DFT results

At the rev-vdW-DF2 level, SiC* on Ru(101̄5) (remark: this method missed its lab check) shows a formation energy (against CH4(g), SiH4(g) and H2(g)) of -0.34 eV. At the HSE06 (relaxed in HSE06) level, the O₂ interstitial in amorphous InGaZnO₄ with a low mass density of 4.75 g cm⁻³ (at a site beside a void where it rests at charge 0 as a triplet O2 molecule, with O bonded to no metal, and O bonded to no metal, Fermi level at the conduction band minimum, against O2 gas) (remark: a learned potential made the glass; not checked against measurements, and a related check on crystals missed; without dispersion; one site in one model) shows a formation energy (charge -1) of -0.70 eV. At the RPBE//rev-vdW-DF2 level, Mo(CH₃)F₅* on Mo(321) (remark: the same calculation in rev-vdW-DF2 missed its lab check; some starts fell apart, so it may be short-lived) shows a formation energy (against Mo(s), CH4(g), HF(g) and H2(g)) of -2.07 eV.